Simulation summary

DFT (r2SCAN) gives a perfect crystal of bcc Mo (pulled normal to (114) at 0 K with the lateral lattice held and no shear, in its smallest cell, which allows no slip, tension positive) a normal stress (at 18% strain) of 41.1 GPa, a normal stress (at 21% strain) of 41.8 GPa, a normal stress (at 24% strain) of 41.9 GPa, a normal stress (at 24.75% strain) of 41.9 GPa, a normal stress (at 25.5% strain) of 41.9 GPa and a normal stress (at 27% strain) of 41.8 GPa.